{"formula": "Al7NP3As3", "sg": "R3m, #160", "xc": "r²SCAN", "theoretical density [g/cc]": 3.089, "mean nearest-neighbour distance [Å]": 2.294, "a-axis lattice constant [Å]": 3.837, "length of lattice vector c [Å]": 65.86, "mean distance between the Al site and its first-shell neighbors [Å]": 2.351}
{"formula": "Sn2Ge2STe3", "sg": "Pm, #6", "xc": "r2SCAN+rVV10", "theoretical density [g/cc]": 5.771, "mean nearest-neighbour distance [Å]": 2.728, "a-axis lattice constant [Å]": 4.721, "b-axis length [Å]": 4.142, "length of lattice vector c [Å]": 11.74, "angle β between the conventional lattice vectors a and c [°]": 91.11}
{"formula": "AuZn4", "sg": "I4/mmm, #139", "xc": "r²SCAN", "theoretical density [g/cc]": 10.12, "mean nearest-neighbour distance [Å]": 2.627, "a-axis lattice constant [Å]": 3.355, "length of lattice vector c [Å]": 13.36, "average Zn-site bond length (12 nearest neighbors) [Å]": 2.816}
{"formula": "RuPt5", "sg": "C2/m, #12", "xc": "r²SCAN", "theoretical density [g/cc]": 19.89, "mean nearest-neighbour distance [Å]": 2.729, "a-axis lattice constant [Å]": 9.162, "b-axis length [Å]": 2.757, "length of lattice vector c [Å]": 7.870, "angle β between the conventional lattice vectors a and c [°]": 115.2}
{"formula": "In4AlSb4As", "sg": "Imm2, #44", "xc": "r²SCAN", "theoretical density [g/cc]": 5.357, "mean nearest-neighbour distance [Å]": 2.741, "a-axis lattice constant [Å]": 4.508, "b-axis length [Å]": 4.526, "length of lattice vector c [Å]": 31.85, "average Sb-site bond length (4 nearest neighbors) [Å]": 2.799}
{"formula": "TiTa2N", "sg": "P4/nmm, #129", "xc": "r²SCAN", "theoretical density [g/cc]": 12.45, "mean nearest-neighbour distance [Å]": 2.220, "a-axis lattice constant [Å]": 3.159, "length of lattice vector c [Å]": 11.33, "mean distance between the Ta site and its first-shell neighbors [Å]": 2.902}
{"formula": "Ti3Fe3Ir3In2Ga", "sg": "Imm2, #44", "xc": "r²SCAN", "theoretical density [g/cc]": 11.54, "mean nearest-neighbour distance [Å]": 2.597, "a-axis lattice constant [Å]": 4.314, "b-axis length [Å]": 12.94, "length of lattice vector c [Å]": 6.120, "mean interatomic distance between gallium and its 8 nearest neighbouring atoms [Å]": 2.586}
{"formula": "Li6SbAs", "sg": "P4/mmm, #123", "case": "1 + 1 superlattice", "xc": "r²SCAN", "theoretical density [g/cc]": 3.135, "mean nearest-neighbour distance [Å]": 2.714, "a-axis lattice constant [Å]": 4.464, "length of lattice vector c [Å]": 6.335, "mean interatomic distance between antimony and its 8 nearest neighbouring atoms [Å]": 2.785, "mean interatomic distance between arsenic and its 8 nearest neighbouring atoms [Å]": 2.691}
{"formula": "Fr4AgBr3", "sg": "Cmmm", "xc": "HSE06", "theoretical density [g/cc]": 4.715, "mean nearest-neighbour distance [Å]": 3.761, "a-axis lattice constant [Å]": 10.76, "b-axis length [Å]": 15.16, "length of lattice vector c [Å]": 5.350, "average Ag-site bond length (6 nearest neighbors) [Å]": 3.855}
{"formula": "Sb3AsS2Se4", "sg": "Cm, #8", "xc": "r2SCAN+D3(BJ)", "theoretical density [g/cc]": 5.335, "mean nearest-neighbour distance [Å]": 2.640, "a-axis lattice constant [Å]": 19.16, "b-axis length [Å]": 3.904, "length of lattice vector c [Å]": 6.875, "angle β between the conventional lattice vectors a and c [°]": 96.96}
{"formula": "MoPtS2Se2", "sg": "P-6m2, #187", "xc": "rVV10", "theoretical density [g/cc]": 6.864, "mean nearest-neighbour distance [Å]": 2.525, "a-axis lattice constant [Å]": 3.416, "length of lattice vector c [Å]": 12.28, "average Pt-site bond length (6 nearest neighbors) [Å]": 2.468}
{"formula": "Au5Cu", "sg": "P4/mmm", "xc": "r²SCAN", "theoretical density [g/cc]": 17.55, "mean nearest-neighbour distance [Å]": 2.780, "a-axis lattice constant [Å]": 2.881, "length of lattice vector c [Å]": 11.95, "average Au-site bond length (12 nearest neighbors) [Å]": 2.885}